Computed values

r²SCAN run on CoRh₂ (No. 129) finished: spectral width of the hyperbolic regime = 0.00 eV, average interband ε₂ between 800 and 2500 nm = 82
r²SCAN run on LaPdAg (No. 62) finished: spectral width of the hyperbolic regime = 0.00 eV, average interband ε₂ between 800 and 2500 nm = 36
r²SCAN run on Sr2Ag3Ga5 (P-4m2) finished: spectral width of the hyperbolic regime = 0.00 eV, average interband ε₂ between 800 and 2500 nm = 33
r²SCAN run on SrAu2Al (Pnma) finished: spectral width of the hyperbolic regime = 0.00 eV, average interband ε₂ between 800 and 2500 nm = 40
r²SCAN run on YNiRh₂ (No. 166) finished: spectral width of the hyperbolic regime = 0.00 eV, average interband ε₂ between 800 and 2500 nm = 66
r²SCAN run on CuAgZn₂ (No. 123) finished: spectral width of the hyperbolic regime = 0.00 eV, average interband ε₂ between 800 and 2500 nm = 2.0
r²SCAN run on Zr6NiIr5 (Immm) finished: spectral width of the hyperbolic regime = 0.00 eV, average interband ε₂ between 800 and 2500 nm = 46
r²SCAN run on BaCu₃Si (No. 129) finished: spectral width of the hyperbolic regime = 0.00 eV, average interband ε₂ between 800 and 2500 nm = 16